DFT results

Within r2SCAN meta-GGA, BaPdAlGa [R3m] is found to have a density of 5.556 g/cm³, a mean distance to the nearest neighbour of 2.760 Å, a lattice constant a of 4.408 Å, a lattice constant c of 18.14 Å and a mean distance from the Al site to its 6 nearest neighbours of 2.679 Å.

vanadium monoboride [Pnma] was studied in r2SCAN meta-GGA, where its lowest optical phonon at the zone centre (negative if imaginary) equals 272.1 cm⁻¹.

Within PET-OMAD-S (machine-learned potential), In5N2PAs2 [R3m] ((0001)-plane biaxial strain: +0.8%) is found to have a lowest optical phonon at the zone centre (negative if imaginary) of 31.35 cm⁻¹.

Within PBE0-1/3, Na2InGaSe4 [I-4] (0.5 GPa) (remark: without LO-TO splitting) is found to have a top optical phonon of 259 cm⁻¹.